According to DFT-r2SCAN, Ag2CdSiTe2S2 (C2, No. 5) has an energy of formation of -0.38 eV per atom.